| crystal | space group | case | theory | remark | result |
|---|---|---|---|---|---|
| otherwise H-covered Si(110) | - | band of the Si-H stretch of SiH bonded to three Si (2 modes per cell) at the reacting site before the step Cl* + H* → HCl(g) (at two bonded surface atoms (Ge-Cl and Ge-H)), 1.3 nm² cell | PBEsol | - | harmonic wavenumber (intensity-weighted mean) 2109 cm-1 |
| alpha-quartz O2Si | P3221 | nearest-neighbor P_Si–O_i pair, charge +1, C1 symmetry, local vibrational mode: the highest of 2, shared by the defect's P and O, in a phonon gap | HSE06 at r2SCAN's lattice | its lab check passed, but had no case like this | harmonic wavenumber 1085 cm-1 |